With r²SCAN ΔSCF on r²SCAN+rVV10 geometries, we obtain for a Br atom (in BrHOSb; bonded to Sb) of the adsorbed product of the step O-SbBr2* + H2O → O-SbBr(OH)* + HBr (earlier: SbBr3 binds at O-H and loses Br as HBr) on α-cristobalite SiO₂(101) with 4.9 Q³ silanols/nm² (areal coverage of 0.61 per square nanometer) (remark: not checked against measurements; the product may have lower forms) an initial-state part of the Br 3d5/2 shift (relative to Br bonded to Sb in gaseous SbBr3) of 0.30 eV.